First-principles data

CaYAl₃O₇ (Cmm2, no. 35) | r2SCAN | VB1–VB2 splitting 0.00 eV
In₂TiO₃ (Pnma, no. 62) | r2SCAN+U | VB1–VB2 splitting 0.00 eV
AgBiSF₂ (Cmcm, no. 63) | r2SCAN | VB1–VB2 splitting 0.44 eV
C₉H₂₀Cl₂O₄Ti (P1̄, no. 2) | r2SCAN+rVV10 | VB1–VB2 splitting 0.00 eV
CsS₂ (I4̄2d, no. 122) | r2SCAN+rVV10 | VB1–VB2 splitting 0.00 eV
C30H34O8 (C2) | r2SCAN+rVV10 | VB1–VB2 splitting 0.02 eV
NaCaGeBr₅ (C2/c, no. 15) | r2SCAN+rVV10 | VB1–VB2 splitting 0.08 eV
aravaipaite (Pb₃AlF₉·H₂O) (P1̄, no. 2) | r2SCAN | VB1–VB2 splitting 0.24 eV
cesium carbonate (Cs₂CO₃) (P2₁/c, no. 14) | r2SCAN | VB1–VB2 splitting 0.00 eV
NaCaTlSn (F-43m) | r2SCAN | VB1–VB2 splitting 0.37 eV
CsRb3Ag2As2 (Pm) | r2SCAN+rVV10 | VB1–VB2 splitting 0.31 eV
Sc2TeSe2 (Immm) | r2SCAN+rVV10 | VB1–VB2 splitting 0.17 eV
C₁₄H₁₀CdN₆Zn (Cccm, no. 66) | r2SCAN+rVV10 | VB1–VB2 splitting 0.00 eV
HgInAlTe₄ (I4̄, no. 82) | r2SCAN+rVV10 | VB1–VB2 splitting 0.00 eV
AlSbO4 (Pnc2) | r2SCAN | VB1–VB2 splitting 0.10 eV
Rb2SeBr2Cl4 (I4/mmm) | r2SCAN+rVV10 | VB1–VB2 splitting 0.61 eV
Ba₃CeTh₂P₆ (C2/m, no. 12) | r2SCAN+rVV10 | VB1–VB2 splitting 0.00 eV
Na₂PdBr₆ (P2₁/c, no. 14) | r2SCAN+rVV10 | VB1–VB2 splitting 0.00 eV
Ba₃Ho₄O₉ (R32, no. 155) | r2SCAN | VB1–VB2 splitting 0.03 eV
KErS₂ (R3̄m, no. 166) | r2SCAN+rVV10 | VB1–VB2 splitting 0.00 eV
beta-PtO2 (Pnnm) | r2SCAN | VB1–VB2 splitting 0.00 eV
α′-calcium borohydride | r2SCAN | VB1–VB2 splitting 0.00 eV
CoVO₄ (C2/m, no. 12) | r2SCAN+U | VB1–VB2 splitting 0.07 eV
CaSi(BO₃)₂ (R3̄, no. 148) | r2SCAN | VB1–VB2 splitting 0.00 eV
AgSnO(PO₄) (C2/c, no. 15) | r2SCAN | VB1–VB2 splitting 0.19 eV
Li₄Ba₃P₄ (Immm, no. 71) | r2SCAN | VB1–VB2 splitting 0.10 eV
Fr₂K₃H₅ (C2/m, no. 12) | r2SCAN+rVV10 | VB1–VB2 splitting 0.21 eV
Fr₂LiAsO₄ (Cmc2₁, no. 36) | r2SCAN | VB1–VB2 splitting 0.00 eV
C₅H₆O₃ (P2₁2₁2₁, no. 19) | r2SCAN+rVV10 | VB1–VB2 splitting 0.00 eV
potassium plumbite (K₂PbO₂) (P1̄, no. 2) | r2SCAN | VB1–VB2 splitting 0.02 eV
Li₂CaZnF₆ (R3, no. 146) | r2SCAN | VB1–VB2 splitting 0.00 eV
Na₂Bi(AsO₄)(CO₃) (P2₁/m, no. 11) | r2SCAN | VB1–VB2 splitting 0.00 eV